amorphous InGaZnO4 with a low mass density of 5.24 g cm⁻³, O atom (bonded to 2 In and 2 Zn at 1.99 to 2.63 Å), quenched sample no. 7, free of defects
functional: HSE06 on r2SCAN geometries
remark: such values missed their lab check; a learned potential made the glass
NQCC C_Q for ¹⁷O: 2.19 MHz